{"compound": "otherwise H-passivated Si(001)-(2×1) surface", "system": "band of the O-H stretch of OH bonded to Si (one mode per cell) at the reacting site after the step H2O(g) → OH* + H* (at the two atoms of one dimer (bare Si and bare Ge)), lateral cell size 2.4 nm²", "method": "rev-vdW-DF2", "remark": "the product may have lower forms", "harmonic frequency ω [cm^-1]": 3673}
{"compound": "clean Al(111)", "system": "ordered monolayer of the phosphonic acid C11H26NO3P (R-PO(OH)2 → RPO3H* + ½ H2, R = 11-aminoundecyl), coverage 3.63 molecules nm⁻², 1 per surface cell", "method": "BEEF-vdW on rev-vdW-DF2 geometries", "remark": "not checked against measurements; a thicker slab binds a little more weakly", "reaction energy per molecule relative to the uncoated surface and gas-phase molecules (negative = favorable) [eV]": -2.97}
{"compound": "gas-phase dissociative electron attachment e⁻ + MgCpPh → MgCp + Ph⁻", "method": "r2SCAN-D4//ωB97X-D3(BJ)", "remark": "not checked against measurements", "minimum energy thermochemically required for the reaction at 0 K [eV]": 1.99}
{"compound": "amorphous In-Ga-O with In:Ga = 1:2", "system": "O atom (neighbours Ga at 1.81 Å (which has 4 O), Ga at 1.85 Å (4 O), Ga at 1.91 Å (4 O)), melt-quench model no. 7, without defects", "method": "r2SCAN meta-GGA", "remark": "not checked against measurements; a learned potential made the glass", "initial-state contribution to the O 1s binding energy shift from the average over O atoms in the defect-free film [eV]": 0.21}
{"compound": "surface reaction IrCl(CO)3(ads) → IrCl(CO)2(ads) + CO(ads) on C2H5-covered Ir(111) (3.9 C2H5 per nm²)", "system": "simulation cell of 1.03 nm² in the surface plane", "method": "rev-vdW-DF2", "remark": "this method missed its lab check on clean surfaces' barriers; the layer rearranges into a higher form than its reference, and a lower one may exist; an adsorbed state may be short-lived; it may split as it lands", "reaction barrier measured from the adsorbed reactant [eV]": 0.30}
{"compound": "GaMe3 adsorbed on α-cristobalite SiO2(101) with 4.9 NH2 per nm²", "system": "adsorbed without dissociation, 0.61/nm²", "method": "HSE06-D3//r2SCAN+rVV10", "remark": "not checked against measurements; the surface is metastable, as it has a lower form", "energy of adsorption, negative when adsorption is favorable [eV]": -1.18}
{"compound": "Ti-substituted 2H-WSe2 (P63/mmc, 4.17% of W replaced, N_Ti = 6.7×10²⁰ cm⁻³)", "system": "layered bulk, neutral dopants in a periodic supercell, undoped r2SCAN+rVV10 lattice parameters, without SOC", "method": "LAK on r2SCAN+rVV10 geometries", "remark": "not checked against measurements; its carriers are neither clearly free nor bound", "doping-induced conduction band edge shift (aligned at the host cores) [eV]": 0.055, "CBM spectral weight [%]": 97, "Ti contribution to the conduction band minimum [%]": 1.0, "CB edge exchange splitting (minority spin minus majority spin) [eV]": 0.036}
{"compound": "gaseous RuCl(OH)", "system": "name: chloro(hydroxo)ruthenium", "method": "binary-encounter-Bethe (BEB) theory on G0W0 levels//ωB97X-D3(BJ)", "remark": "not checked against measurements", "σ_max (total electron-impact ionization) [Å²]": 11.3, "energy of the electron-impact ionisation cross-section maximum [eV]": 76}
{"compound": "wurtzite AlN", "space_group": "P63mc", "system": "Y on Al's site next to a vacancy of Al, charge -1, spin 1, about Cs symmetry, nucleus: Al with 4 N at 1.86 to 1.90 Å, 1.86 Å from the atom with the most spin, mean of 2 alike", "method": "DD-PBE0 on HSE06 geometries", "remark": "the isotropic part lacks core polarization", "isotropic component of the aluminum-27 hyperfine interaction [MHz]": -13.4, "²⁷Al anisotropic hyperfine constant b (A∥ = a + 2b) [MHz]": 0.60}
{"compound": "hydroxyl-covered hexagonal La2O3(0001) bearing 10.0 OH groups per square nanometer", "system": "F atom (bonded to Mo, and to La of the surface; accepting 2 H bonds from O) of intact adsorbed MoF6, adsorbate coverage of 0.83 per nm²", "method": "r2SCAN ΔSCF on r2SCAN+rVV10 geometries", "remark": "not checked against measurements; one of several forms of this termination; the surface is metastable, as it has a lower form; a bond of the surface opens", "initial-state term of ΔE_B(F 1s) relative to F attached to Mo in MoF6 gas [eV]": -3.69}
{"compound": "amorphous InGaZnO4 with 6.9 OH/nm²", "system": "band of the C-C stretch of CH3 bonded to C (mixed with the rock of CH3 bonded to C; antisymmetric N-C stretch of CH2 bonded to C and N; the higher in wavenumber of 2 such; one mode per cell) at the reacting site before the step O-SiH2(NEt2)* + H2O → O-SiH2(OH)* + HNEt2 (earlier: SiH2(NEt2)2 binds at O-H and loses NEt2 as HNEt2), lateral cell size 1.2 nm²", "method": "DFT (PBEsol)", "remark": "such values missed their lab check in r2SCAN+rVV10; one small patch, and a learned potential made the glass", "harmonic frequency ω [cm^-1]": 1053}
{"compound": "baddeleyite-type hafnium oxide", "system": "sulfur incorporated on the oxygen sublattice next to hydrogen at an interstitial site (S_O–H_i), O sublattice position coordinated by 3 Hf atoms, mean separation 2.08 Å, total spin magnetization 0 μB (charge state +1), 1 μB (charge state 0)", "method": "HSE06 hybrid DFT", "remark": "one charge is never the lowest (negative U); such values missed their lab check", "energy released on relaxing charge state +1 from the equilibrium geometry of charge state 0 to its own [eV]": 0.97, "Huang–Rhys factor on the q = +1 potential energy surface, starting from the q = 0 structure": 25, "effective vibrational energy ħΩ of the charge +1 state along the +1/0 configuration coordinate [meV]": 31, "effective vibrational energy ħΩ of the charge 0 state along the +1/0 configuration coordinate [meV]": 28}
{"compound": "monoclinic gallium oxide", "system": "zirconium incorporated on the gallium sublattice next to a gallium monovacancy (Zr_Ga–V_Ga), first Ga site 4-coordinate by O, mean 1.84 Å, second Ga site 4-coordinate by O, mean 1.84 Å, spin-only moments 2 μB (charge +2) and 1 μB (charge +1)", "method": "r2SCAN meta-GGA", "remark": "the same atoms are lower as another defect; one charge is never the lowest (negative U); the spin is unsure; the pair isn't bound at some charges", "configuration-coordinate difference ΔQ between the q = +2 and q = +1 equilibrium geometries [amu^½ Å]": 6.73, "peak atomic displacement for the +2/+1 charge-state pair [Å]": 0.64}
{"compound": "sodium adatom on ruthenium (0001)", "method": "transition-state theory on r2SCAN+rVV10", "remark": "this method missed its lab check on barriers; the program warned about an electronic state; only a scale, as the barrier is under 3 kT", "Γ_hop per path in the easiest direction at 25 °C [s⁻¹]": 6e+11, "Γ_hop per path in the easiest direction at 100 °C [s⁻¹]": 6.5e+11, "Γ_hop per path in the easiest direction at 250 °C [s⁻¹]": 7e+11, "Γ_hop per path in the easiest direction at 400 °C [s⁻¹]": 7.3e+11}
{"compound": "amorphous Ga-Zn-O with Ga:Zn = 1:5", "system": "Zn atom (bonded to 4 O; 3.75 Å from the defect) at an O vacancy (charge 0; the missing O was bonded to 2 Ga and 1 Zn; nearest metals Ga at 1.3 Å, Ga at 1.5 Å, Zn at 2.6 Å, Zn at 3.1 Å and Zn at 3.1 Å)", "method": "LAK on r2SCAN geometries", "remark": "such values missed their lab check; a learned potential made the glass", "nuclear quadrupole coupling constant C_Q of ⁶⁷Zn [MHz]": -34.2}
{"compound": "zinc oxide", "system": "indium incorporated on the zinc sublattice next to hydrogen at an interstitial site (In_Zn–H_i), μ_tot(q = +1) = 1 μB, μ_tot(q = 0) = 0 μB, q = 0 in a metastable atomic configuration", "method": "HSE06 hybrid DFT", "remark": "one charge is never the lowest (negative U); the pair isn't bound at some charges; such values missed their lab check", "0 K emission peak width (FWHM) for capture of a VBM hole by the 0 charge state [eV]": 0.40}